crystal	symmetry	functional	incompressibility [GPa]	experiment
MoReS3Se	Pm	rVV10	50	-
GaAl3AsSb3	R3m	PET-OMat-S (machine-learned potential)	51	-
monoclinic Al₄PSb₂As	#8	PET-MAD-S 1.6 (machine-learned potential)	61	-
trigonal Ga₂AlAsSb₂	#156	DFT-PBE	51	-
cubic S	#221	PET-OMat-S (machine-learned potential)	90	S (orthorhombic, Fddd): bulk modulus = 7.7 GPa
monoclinic Ge₄S₂TeSe	#6	rVV10	28	-
tetragonal Y₂BiSb₃O₈Br₂	#107	MACE-MPA-0+D3(BJ) (machine-learned potential)	90	-
tetragonal InGaAl₂Sb₄	#121	DFT (LDA)	54	-